Simulation summary

HSE06 predicts that a (10-11) slab of ecandrewsite (O3TiZn) (8.4 Å thin film) has a mean distance to the nearest neighbour of 1.849 Å, a distance between the film's outermost nuclei of 7.863 Å and a shortest distance between two atoms of 1.723 Å.
HSE06 predicts that neutral oxygen at an interstitial site (O(i)) in Pt12SnY3 [#123] (simulation box of 32 atoms) has a density of states within about 0.4 eV of the Fermi level of 0.416 states/eV per atom.
PBEsol predicts that iodine substituting for tellurium (I(Te)) in Bi2O2Te [#139] (1 of 5 replaced) has a density of states within about 0.4 eV of the Fermi level of 0.134 states/eV per atom.
r²SCAN gives SSeSi4Te2Zr4 [#107] a formation energy of -1.07 eV per atom.
r²SCAN predicts that sodium substituting for calcium (Na(Ca)) in Ca2Ga4PtZn3 [#115] (1 of 8 replaced) (remark: doubtful) has a substitution energy of 1.53 eV.
PBEsol predicts that a neutral antimony antisite on the arsenic site (Sb(As)) (site 2 of 3) in Al7As3Sb4 [#160] (42-atom supercell, referenced to the pure elements) has a formation energy of 0.52 eV.
r²SCAN gives Se5TeZr6 [#189] a bulk modulus of 118 GPa.
r²SCAN predicts that the IrPtZnZr (100) surface [#119] (6.1 Å thin film) has a work function of 4.35 eV.
LDA predicts that the CuNi2Sn4 (10-11) surface [#166] (10.7 Å thin film) has a density of states within about 0.2 eV of the Fermi level of 0.397 states/eV per atom.
r²SCAN predicts that MgZr3 [#123] has a lattice constant a of 3.156 Å and a lattice constant c of 9.279 Å.
LDA predicts that iron substituting for phosphorus (Fe(P)) in Ag3PSe4 [#31] (1 of 4 replaced) has a net spin moment of the cell of 3.019 μB and a largest spin moment on one atom of 2.816 μB.
HSE06 predicts that a neutral Te interstitial in Be5Zn5S8Te2 [Cm] (40-atom cell) has a calculated widest gap near the Fermi level of 1.748 eV and a calculated gap between filled and empty levels of 1.748 eV.
HSE06 predicts that the BiKSeTe (11-20) surface [#160] (6.6 Å thin film) has a calculated smallest direct gap of 1.622 eV.
HSE06 predicts that the (11-20) surface of Pb4SSe2Te [R3m] (6.5 Å film) has a surface energy of 0.41 J/m².
HISS gives the Ga2SSeTe (010) surface [#8] (5.8 Å thin film) an electron affinity of 3.81 eV.
optPBE-vdW gives a neutral P-on-Sb antisite (site 1 of 2) in In3P2Sb [P3m1] (48-atom cell) a calculated gap between filled and empty levels of 0.000 eV.
HSE06 gives the As2CrCuSr (100) surface [#119] (4.0 Å thin film) a largest spin moment on one atom of 3.472 μB.
PBEsol predicts that a (11-20) slab of HgO2Sr (thickness of about 12 Å, with substitution of the outermost Hg by Mg) has an electron affinity of 2.25 eV.
PBEsol predicts that CrLi2NaO4 [#121] has a magnetic moment of 0.12 μB per atom.
LDA predicts that the (010) surface of Ag5In4 [P-1] (9.1 Å film) (remark: doubtful: it includes the strain energy of another functional's geometry) has a surface energy of 0.88 J/m².
PBEsol gives manganese substituting for aluminum (Mn(Al)) in Al2NiO4 [#141] (1 of 8 replaced) a density of states within about 0.4 eV of the Fermi level of 0.441 states/eV per atom, a spin polarisation near the Fermi level of -99.75 %, a net spin moment of the cell of 10 μB and a largest spin moment on one atom of 2.287 μB.
PBEsol predicts that MgYAu4Zn2 [R-3m] has a calculated band gap of 0.00 eV.
r²SCAN gives NpS [#225] a magnetic moment of 2.05 μB per atom.
Measurements on undoped HfO2 (monoclinic, P21/c) find a band gap of 5.7 eV. CAM-B3LYP predicts that tungsten substituting for hafnium (W(Hf)) in t-HfO2 (25% W substitution) has a calculated widest gap near the Fermi level of 6.079 eV, a calculated gap between filled and empty levels of 6.079 eV, a net spin moment of the cell of 2 μB and a largest spin moment on one atom of 1.158 μB.